When B2F2O7P2 (P1) is calculated with r²SCAN, the magnetization M is 0.00 μB per atom.